Simulation summary

| Compound | Case | Theory | Remark | Result |
|---|---|---|---|---|
| rock salt ZnS with Mg on 33.3% of the cation sites | stress-free, one quasi-random Zn32Mg16S48 cell | HSE06 on r2SCAN+rVV10 geometries | this method missed its lab check | calculated bandgap energy (counting any defect levels) 1.6 eV |
| surface step MoCl₄* + SiI₃* → MoCl₃* + SiClI₃* at Si-terminated MoSi₂(10-11) in its hexagonal phase | - | harmonic transition-state theory on RPBE//rev-vdW-DF2 | the surface itself rearranges; an adsorbate has partly split; a lower path, on which other bonds change too, may exist | log10 of the forward rate coefficient in s⁻¹ per surface site at 200 °C, for unit coverages of the reactants -0.6; log10 of the forward rate coefficient in s⁻¹ per surface site at 300 °C, for unit coverages of the reactants 1.7; log10 of the forward rate coefficient in s⁻¹ per surface site at 400 °C, for unit coverages of the reactants 3.4 |
| SiMe3(NHSiMe3) adsorbed on bare TiN(111), ending in Ti | coverage 0.68 per nm², intact | r2SCAN+rVV10 | the slab's magnetism is unchecked; the slab's magnetism is probably much exaggerated; at best metastable, as a reacted form is lower in r2SCAN+rVV10 | substrate deformation energy E_def,sub 0.16 eV; adsorbate deformation energy 0.56 eV; interaction energy (E_int) of the distorted fragments, adsorbate and surface -1.86 eV; nonlocal dispersion component of E_ads -0.80 eV |
| LaAlO₃ in the amorphous state | reaction Al-O + H2O → Al-OH + H-O of one molecule with one Al-O bond, at one 1.73 Å bond picked as typical, with the attacked Al bonded to 4 O, and the leaving O to 2 Al and 2 La at angles of 84°, 118° and 131° to the bond | r2SCAN on r2SCAN+rVV10 geometries | the same calculation in r2SCAN+rVV10 missed its lab check on reaction energies; a learned potential made the glass; other bonds change too; the search is unsure in glasses with a metal; the attacked bond doesn't fully break | energy of the product minus that of the free molecule plus the empty glass 1.12 eV |
| the gas-phase dissociation Co(CO)(NO)(py)⁺ → Co(CO)(NO) + pyridine⁺ | py: pyridine | ωB97M-V//ωB97X-D3(BJ) | not checked against measurements; spin-contaminated | ΔE of dissociation at 0 K 4.18 eV |
| interstitial O atom near the interface of a SiO₂ layer on Si(111) | 0.7 Å into the Si from interface 2, bonded to 2 Si at charge 0, bonded to 2 Si at charge -2 | HSE06 | one site in one model; its rebonding leaves an atom further out short of a bond; its depth differs with its charge | net spin moment of the cell at charge -2 0.00 μB; length of the shortest bond formed by the O atom, with Si, charge state -2 1.707 angstrom; IAO atomic charge of O for the defect in charge state -2 -0.95 e |
| zinc-blende ZnS | vacancy-assisted diffusion of substitutional silicon on zinc sites, path: the lowest for long-range travel, charge 0 | r²SCAN | not checked against measurements | ΔP_min, lowest principal value of the transition-state elastic dipole tensor less the orientational average of the ground-state one (P > 0 for expansion) -7.3 eV; intermediate principal value of the saddle-point elastic dipole tensor relative to the orientation-averaged ground state (positive = expansive) -5.1 eV; ΔP_max, largest principal elastic dipole of the transition state after subtracting the orientation-averaged ground-state dipole (positive for dilatation of the crystal) 1.8 eV |
| the reaction SiBr2CH3* → CH3* + SiBr2* on Si-terminated Mo5Si3(110) | - | harmonic transition-state theory on r2SCAN+rVV10//rev-vdW-DF2 | the same calculation in rev-vdW-DF2 missed its lab check on barriers | log10 kf(200 °C) in s⁻¹ 0.6; log10 kf(300 °C) in s⁻¹ 2.7; log10 kf(400 °C) in s⁻¹ 4.3; log10 of the reverse reaction rate per site in s⁻¹ at unit coverages and 300 °C 0.8 |